Computed values

AlInPt (No. 129); r2SCAN, for the best-conducting or the mean polarisation (remark: above a zero of ε1 at 2.87 eV that is too damped to count); lowest plasmon energy for the electric field along the most conductive direction or averaged over directions: 14.49 eV
PdRh3Ba2 (No. 166), wavelength: 633, thickness: 10; PBEsol, for the best-conducting or the mean polarisation; lowest plasmon energy for the electric field along the most conductive direction or averaged over directions: 9.03 eV
Pt2KSi2 (No. 129), wavelength: 633, thickness: 10; r2SCAN, for the best-conducting or the mean polarisation (remark: above a zero of ε1 at 4.51 eV that is too damped to count); lowest plasmon energy for the electric field along the most conductive direction or averaged over directions: 16.53 eV
A15 PtMo3 (No. 223); r2SCAN, for the best-conducting or the mean polarisation; lowest plasmon energy for the electric field along the most conductive direction or averaged over directions: 11.14 eV
beta-ZrSi; r2SCAN+rVV10, for the best-conducting or the mean polarisation; lowest plasmon energy for the electric field along the most conductive direction or averaged over directions: 18.28 eV
NaAuIn2 (Cmcm); r2SCAN, for the best-conducting or the mean polarisation; lowest plasmon energy for the electric field along the most conductive direction or averaged over directions: 10.94 eV
CdYSb (No. 129); r2SCAN, for the best-conducting or the mean polarisation; lowest plasmon energy for the electric field along the most conductive direction or averaged over directions: 13.94 eV
Ca2MgTl3 (P4/mmm), wavelength: 300, thickness: 10; PBEsol, for the best-conducting or the mean polarisation; lowest plasmon energy for the electric field along the most conductive direction or averaged over directions: 10.25 eV
BiSrI (No. 129); r2SCAN, for the best-conducting or the mean polarisation; lowest plasmon energy for the electric field along the most conductive direction or averaged over directions: 2.53 eV
InNa7S3 (No. 139), wavelength: 633, thickness: 10; PBEsol, for the best-conducting or the mean polarisation; lowest plasmon energy for the electric field along the most conductive direction or averaged over directions: 2.02 eV
PtLuSi (No. 62); r2SCAN, for the best-conducting or the mean polarisation; lowest plasmon energy for the electric field along the most conductive direction or averaged over directions: 17.24 eV
BaMg2Al3 (P6/mmm), wavelength: 250, thickness: 10; PBEsol, for the best-conducting or the mean polarisation (remark: above a zero of ε1 at 1.26 eV that is too damped to count); lowest plasmon energy for the electric field along the most conductive direction or averaged over directions: 11.04 eV
KNb3O7 (I-4m2); r2SCAN, for the best-conducting or the mean polarisation; lowest plasmon energy for the electric field along the most conductive direction or averaged over directions: 1.97 eV
Cu2BeZn (Fm-3m); r2SCAN, for the best-conducting or the mean polarisation; lowest plasmon energy for the electric field along the most conductive direction or averaged over directions: 2.89 eV
Li2AuBi2 (I41/amd); r2SCAN+rVV10, for the best-conducting or the mean polarisation; lowest plasmon energy for the electric field along the most conductive direction or averaged over directions: 11.61 eV
Mg2Hg2Al (I4mm); r2SCAN, for the best-conducting or the mean polarisation; lowest plasmon energy for the electric field along the most conductive direction or averaged over directions: 10.64 eV
Pd2SrP2 (No. 139); r2SCAN, for the best-conducting or the mean polarisation (remark: above a zero of ε1 at 3.52 eV that is too damped to count); lowest plasmon energy for the electric field along the most conductive direction or averaged over directions: 14.69 eV
Ti3MgN4 (No. 65); r2SCAN, for the best-conducting or the mean polarisation (remark: above a zero of ε1 at 1.88 eV that is too damped to count); lowest plasmon energy for the electric field along the most conductive direction or averaged over directions: 11.71 eV
BaTl5 (P6/mmm), wavelength: 250, thickness: 10; PBEsol, for the best-conducting or the mean polarisation; lowest plasmon energy for the electric field along the most conductive direction or averaged over directions: 9.32 eV
CdMg2 (No. 139), wavelength: 633, thickness: 10; PBEsol, for the best-conducting or the mean polarisation; lowest plasmon energy for the electric field along the most conductive direction or averaged over directions: 8.97 eV
HfScN2 (No. 227); r2SCAN, for the best-conducting or the mean polarisation; lowest plasmon energy for the electric field along the most conductive direction or averaged over directions: 2.52 eV
Sn6NiLu2 (No. 65); r2SCAN, for the best-conducting or the mean polarisation; lowest plasmon energy for the electric field along the most conductive direction or averaged over directions: 14.38 eV
MgNiSi (Pnma); r2SCAN, for the best-conducting or the mean polarisation; lowest plasmon energy for the electric field along the most conductive direction or averaged over directions: 17.50 eV
CaNiAs (P63/mmc); r2SCAN, for the best-conducting or the mean polarisation; lowest plasmon energy for the electric field along the most conductive direction or averaged over directions: 2.96 eV
CuPtCa2P2 (No. 187); r2SCAN+rVV10, for the best-conducting or the mean polarisation; lowest plasmon energy for the electric field along the most conductive direction or averaged over directions: 1.01 eV
Cu4Li6P5 (No. 82), wavelength: 633, thickness: 10; PBEsol, for the best-conducting or the mean polarisation; lowest plasmon energy for the electric field along the most conductive direction or averaged over directions: 2.46 eV
BiBaI (No. 129); r2SCAN+rVV10, for the best-conducting or the mean polarisation; lowest plasmon energy for the electric field along the most conductive direction or averaged over directions: 2.30 eV
KAu2Sn2 (P4/nmm); r2SCAN, for the best-conducting or the mean polarisation; lowest plasmon energy for the electric field along the most conductive direction or averaged over directions: 10.39 eV
GaSr2Si3 (No. 187); r2SCAN, for the best-conducting or the mean polarisation; lowest plasmon energy for the electric field along the most conductive direction or averaged over directions: 13.25 eV
Ga2PtBa4 (No. 164), wavelength: 633, thickness: 10; r2SCAN, for the best-conducting or the mean polarisation; lowest plasmon energy for the electric field along the most conductive direction or averaged over directions: 9.10 eV
GaPtSc (No. 62); r2SCAN, for the best-conducting or the mean polarisation; lowest plasmon energy for the electric field along the most conductive direction or averaged over directions: 13.39 eV
CaRh2PtB2 (Cmmm); r2SCAN, for the best-conducting or the mean polarisation; lowest plasmon energy for the electric field along the most conductive direction or averaged over directions: 12.29 eV